Simulation summary

Task: estimate the DFT (PBE) result for the AgCuAl (100) surface (space group I4mm) (11.0 Å thick) (remark: doubtful).
Answer: electronic density of states near the Fermi level (within about 0.2 eV) 0.301 states/eV per atom

Task: estimate the DFT-LDA result for VMo₂GeSi₅ (space group Cm).
Answer: electronic density of states near the Fermi level (within about 0.2 eV) 0.347 states/eV per atom

Q: What does DFT (PBEsol) give for a sheet of 2H-LaBr2 (space group P63/mmc) (1 layer)?
A: The electronic density of states near the Fermi level (within about 0.2 eV) is 1.470 states/eV per atom.

Q: What does DFT-LDA give for AuTlSe2 (space group I-4m2)?
A: The electronic density of states near the Fermi level (within about 0.2 eV) is 0.757 states/eV per atom and the average vF is 3.991 10⁵ m/s.

Q: What does vdW-DF-cx give for the (110) surface of B2 NiMn (space group Pm-3m) (4.1 Å film)?
A: The electronic density of states near the Fermi level (within about 0.2 eV) is 0.652 states/eV per atom, the spin polarization near the Fermi level is -19.45 % and the maximum site-projected spin moment is 3.722 μB.

Task: estimate the DFT (PBE) result for the rock-salt lanthanum arsenide (001) surface (space group Fm3̄m) (9.3 Å thick) (remark: doubtful).
Answer: electronic density of states near the Fermi level (within about 0.2 eV) 0.051 states/eV per atom

Q: What does DFT-LDA give for tantalum diselenide (TaSe₂) (space group P6₃/mmc)?
A: The electronic density of states near the Fermi level (within about 0.2 eV) is 0.788 states/eV per atom.

Q: What does r2SCAN+SOC give for the (112̄0) facet of barium disilicide (BaSi₂) (space group P6/mmm) (4.1 Å thick)?
A: The electronic density of states near the Fermi level (within about 0.2 eV) is 0.426 states/eV per atom.